Computed values

When Ruddlesden-Popper-type Sr4Zr3O10 (at zero stress) is calculated with PBEsol (remark: not checked against measurements; the Ruddlesden-Popper cell can't hold tilts that may lower it), the energy relative to 3 perovskite SrZrO3 + 1 rock-salt SrO is 79.1 meV per formula unit.